Computed values

r²SCAN gives ordered In₀.₈Al₀.₂N (I4̄) a calculated band gap of 0.6 eV.
r2SCAN+rVV10 predicts that Mn₃S₄ (C2/m) (remark: the magnetic order is undecided) has a largest atomic moment of 3.78 μB, a magnetisation of 0.00 T and a size of the spin polarisation at Fermi level of 0.00 %.
PBEsol predicts that Ti₃ZnC₂ (P6₃/mmc) has a magnetic moment of 0.0 μB per atom.
r2SCAN+rVV10 predicts that Y₂ZrS₅ (Pnma) has a volume of 20 Å³ per atom.